Calculated properties

SiH2I on the Si-terminated (111) surface of CoSi2 precovered with 5.4 Co/nm², 1.12 nm² of surface per periodic cell by rev-vdW-DF2 -> closest Si(ads)–Co(surf) contact 2.28 Å, shortest adsorbate-surface Si-Si bond length 2.75 Å, closest H(ads)–Co(surf) contact 1.66 Å, closest I(ads)–Co(surf) contact 2.61 Å, d_Si–H of the adsorbed species 1.66 Å, d_Si–I of the adsorbed species 2.65 Å